Computed values

| compound | space group | case | method | remark | result |
|---|---|---|---|---|---|
| KCu2VS4 | Ama2 | - | hybrid DFT (HSE06) | - | calculated minimum direct band gap 2.23 eV; D_calc 3.12 g cm⁻³; energy above the lowest-energy combination of other phases 0 meV/atom |
| MnAsSe3 | C2/m | (010) slab | r2SCAN+rVV10 | - | surface energy per unit area 0.23 J/m² |
| RbAgHfTe3 | P21/m | - | r2SCAN+rVV10 | no self-trapped carrier was found | energy gain upon hole self-trapping 0.00 eV |
| Hf5Ir3 | P63/mcm | - | DFT (r2SCAN) | - | elongation of the Wulff shape 1; equilibrium crystal shape (ECS) flatness 1.22; area-averaged γ of the equilibrium crystal shape (ECS) 1.98 J/m²; ΔEf (5 nm particle) -0.568 eV atom⁻¹; equilibrium morphology sphericity 0.97 |
| CaSc5Pd6 | Cmmm | (132) slab | DFT (r2SCAN) | - | surface energy per unit area 1.18 J/m² |
| CaScTi(PO4)3 | R3c | - | r2SCAN+U (on a learned potential's structures, which DFT didn't relax again where its forces were small, with any size correction from that potential's own relaxations) | - | 3D migration barrier of interstitial H 0.917 eV |
| MgZn2Te3 | Imm2 | - | r2SCAN+rVV10 | - | elastic shear modulus 20 GPa; elastic modulus (E) 52 GPa |
| Co3Pd | P63/mmc | - | DFT (r2SCAN) | - | maximum on-site magnetic moment 2.05 Bohr magnetons; saturation magnetization 1.46 T; absolute value of the spin polarization at EF 40 %; E(lowest non-FM order) − E(FM) 93 meV per magnetic atom |
| Mg2CdS3 | Cmc21 | - | r2SCAN+rVV10 | - | bulk modulus K 61 GPa |
| tetragonal KN3 | - | - | an optimally tuned hybrid | - | calculated bandgap 7.63 eV |
| Fe4Pt5Zn | C2/m | - | DFT (r2SCAN) | - | D_calc 14.99 g cm⁻³; energy above the lowest-energy combination of other phases 22 meV/atom; cohesive energy of the solid 5.23 eV atom⁻¹; electronic DOS g(EF) 0.61 per eV per atom |
| CuPtTe4 | P2/m | - | r2SCAN+rVV10 | - | γ (most stable face and termination) 0.33 J/m²; work function Φ for the most stable facet and termination 4.81 eV |